[PET-OMat-S (machine-learned potential)] Y2CrMoCSi2 in Cm, No. 8 (remark: without LO-TO splitting): highest phonon wavenumber at q = 0 (without LO–TO splitting) = 681 cm⁻¹
[PET-OMat-S (machine-learned potential)] ScSbS in P4/nmm, No. 129: VRH shear modulus G = 22.54 GPa, modulus of elasticity (Hill average) = 61.26 GPa, elastic stiffness coefficient c11 = 123.3 GPa, elastic stiffness coefficient c12 = 85.16 GPa, elastic stiffness coefficient c13 = 25.18 GPa, elastic stiffness coefficient c33 = 137.9 GPa